Calculated properties

* Rb2TlAuH6 in Fm-3m: PBEsol Debye temperature from elastic wave velocities 238.6 K
* tetragonal Pd$_2$AgSn intermetallic in P4/mmm, constrained to the Pd$_2$CuSn lattice: HSEsol Debye temperature from elastic wave velocities 317.5 K